* PbVCSn [Pmm2]: revPBE DOS near E_F (about ±0.2 eV) 0.618 states/eV per atom, avg. Fermi velocity v_F 2.780 10⁵ m/s
* Ta3Ge2Si4 [C2], uniaxial strain ∥ [100]: +1%: GGA-PBEsol DOS near E_F (about ±0.2 eV) 0.373 states/eV per atom
* ZrTiSi4 [F222], uniaxial strain ∥ [001]: +3%: PBE+SOC DOS near E_F (about ±0.2 eV) 0.369 states/eV per atom
* Ta2W2Mo [Fmm2], uniaxial strain ∥ [001]: -0.8%: rev-vdW-DF2 DOS near E_F (about ±0.2 eV) 0.560 states/eV per atom, strain-induced change in total energy 0.956 meV/atom, σ_uniaxial (tensile > 0) -2.215 GPa
* Co3Ni3GeSi2 [Pm], lattice fixed to that of Pd3Ni3GeSi2: DFT-LDA DOS near E_F (about ±0.2 eV) 1.088 states/eV per atom, DOS spin polarization near E_F -55.28 %, largest single-site spin moment (m_max) 0.941 μ_B
* WMoPdSi3 [Amm2]: PBEsol+SOC DOS near E_F (about ±0.2 eV) 0.749 states/eV per atom
* Hf2Au [I4/mmm], (001) in-plane biaxial strain of +1.5%: GGA-PBEsol DOS near E_F (about ±0.2 eV) 0.396 states/eV per atom, avg. Fermi velocity v_F 4.506 10⁵ m/s, strain-induced change in total energy 4.003 meV/atom, average in-plane stress (tensile positive) 2.156 GPa
* FePtNi2 [Pmmm], -0.8% biaxial strain in the (001) plane: GGA-PBEsol DOS near E_F (about ±0.2 eV) 1.042 states/eV per atom, avg. Fermi velocity v_F 2.732 10⁵ m/s, DOS spin polarization near E_F -52.92 %, largest single-site spin moment (m_max) 2.809 μ_B, strain-induced change in total energy 1.632 meV/atom, average in-plane stress (tensile positive) -2.887 GPa
* cadmium germanium nitride [P3m1], lattice fixed to that of ZnGeN2: RPBE DOS near E_F (about ±0.2 eV) 0.088 states/eV per atom
* Ag2CuSb [Pmm2]: GGA-PBEsol DOS near E_F (about ±0.2 eV) 0.270 states/eV per atom
* hcp Hf [P63/mmc]: GGA-PBE DOS near E_F (about ±0.2 eV) 0.797 states/eV per atom, avg. Fermi velocity v_F 3.647 10⁵ m/s
* TiWO4 [Cmmm]: GGA-PBEsol DOS near E_F (about ±0.2 eV) 0.616 states/eV per atom
* ZnSiN2 [P-6m2]: PBE+D3(BJ) DOS near E_F (about ±0.2 eV) 0.273 states/eV per atom, avg. Fermi velocity v_F 5.099 10⁵ m/s
* Ti2WCu3 [P3m1], under 15 GPa pressure: GGA-PBE DOS near E_F (about ±0.2 eV) 0.922 states/eV per atom
* rutile-type tantalum(IV) oxide: WC DOS near E_F (about ±0.2 eV) 0.382 states/eV per atom
* CsCl-type lithium auride, strained +3% in shear between [001] and [110]: GGA-PBE DOS near E_F (about ±0.2 eV) 0.248 states/eV per atom
* Ti3Nb2N5 [R-3m]: rSCAN DOS near E_F (about ±0.2 eV) 0.411 states/eV per atom
* Sr2TiNbO6 [P4/mmm], (001) in-plane biaxial strain of -3%: AM05 DOS near E_F (about ±0.2 eV) 0.186 states/eV per atom
* LiCdPtSn [F-43m]: DFT-LDA DOS near E_F (about ±0.2 eV) 0.253 states/eV per atom, avg. Fermi velocity v_F 10.15 10⁵ m/s
* Fe6CoPd [Amm2], strained +2.25% in shear between [100] and [010]: PW91 DOS near E_F (about ±0.2 eV) 0.782 states/eV per atom, DOS spin polarization near E_F -49.74 %, largest single-site spin moment (m_max) 2.717 μ_B
* MnCo [P-6m2], uniaxial strain ∥ [0001]: -1.5%: DFT-LDA DOS near E_F (about ±0.2 eV) 1.202 states/eV per atom, avg. Fermi velocity v_F 3.351 10⁵ m/s, strain-induced change in total energy 3.869 meV/atom, σ_uniaxial (tensile > 0) -8.575 GPa
* ZrMoCSi [R3m]: revTPSS DOS near E_F (about ±0.2 eV) 0.351 states/eV per atom, avg. Fermi velocity v_F 3.031 10⁵ m/s
* LiSnBi [F-43m]: vdW-DF-cx DOS near E_F (about ±0.2 eV) 0.330 states/eV per atom, avg. Fermi velocity v_F 5.762 10⁵ m/s
* Ga3AlAsSb3 [P3m1], +2% biaxial strain in the (10-10) plane: GGA-PBE DOS near E_F (about ±0.2 eV) 0.039 states/eV per atom, strain-induced change in total energy 6.982 meV/atom, average in-plane stress (tensile positive) 1.976 GPa
* Li2MgSb [P6_3/mmc]: GGA-PBE DOS near E_F (about ±0.2 eV) 0.462 states/eV per atom
* TaWS3Se [P3m1]: DFT-LDA DOS near E_F (about ±0.2 eV) 0.409 states/eV per atom
* PtNi3SiGe3 [Pm], under biaxial strain of -3.6% in the (001) plane, other dimensions fixed: GGA-PBEsol DOS near E_F (about ±0.2 eV) 0.330 states/eV per atom, strain-induced change in total energy 47.60 meV/atom, average in-plane stress (tensile positive) -16.84 GPa
* C11b niobium disilicide: DFT-LDA DOS near E_F (about ±0.2 eV) 0.314 states/eV per atom, avg. Fermi velocity v_F 6.781 10⁵ m/s
* NbWS4, 2D form: GFN1-xTB (tight binding) DOS near E_F (about ±0.2 eV) 0.797 states/eV per atom, average two-dimensional elastic modulus E_2D 72.03 N/m
* PtNiGeSi [P2_1/m]: PW91 DOS near E_F (about ±0.2 eV) 0.346 states/eV per atom
* TiVCN [P4/mmm], uniaxial strain ∥ [001]: +3%: AM05 DOS near E_F (about ±0.2 eV) 0.541 states/eV per atom, avg. Fermi velocity v_F 4.808 10⁵ m/s
* NaLi6Sc [R-3m]: LAK DOS near E_F (about ±0.2 eV) 0.686 states/eV per atom